DFT results

Compound & Symmetry & Case & Theory & Surface energy σ [J m-2] \\
\hline
Nb$_{19}$Ge$_{5}$ (niobium germanide) & Pmmm, no. 47 & (103) face & r2SCAN meta-GGA & 2.21 \\
ErNiZnSi$_{2}$ (erbium nickel zinc silicide) & Cmmm, no. 65 & (151) face, spin-unpolarized & r2SCAN meta-GGA & 1.26 \\
Ca2Mg2AlON3 & P3m1 & (01-13) surface & r2SCAN meta-GGA & 1.10 \\
ScNi2B2C & P4/mmm & (211) surface, no spin & r2SCAN meta-GGA & 2.11 \\